a Ga dangling bond (backed by three N) with added S near the interface of SiO2 on the polar faces of GaN, 0.7 Å into the GaN from interface 1, the Ga face, (0001), of GaN against SiO2; r2SCAN (remark: one site in one model; shallow levels aren't counted; a lower structure may be missing; the passivant also bonds to other atoms); equilibrium charge state with EF = E_VBM of GaN: 1 e; stable defect charge state at EF = EC of GaN: -1 e
C on Ga's site near the interface of Si3N4 on the polar faces of GaN, 0.5 Å into the GaN from interface 1, the Ga face, (0001), of GaN against Si3N4; TASK (remark: one site in one model; shallow levels aren't counted; includes a wider rearrangement of the stack); equilibrium charge state with EF = E_VBM of GaN: 1 e; stable defect charge state at EF = EC of GaN: -1 e